Calculated properties

MgCdSSe in No. 186; PET-OMat-S (machine-learned potential); wavenumber of the lowest-lying optical phonon at the Brillouin zone centre (negative if imaginary) 30.53 cm^-1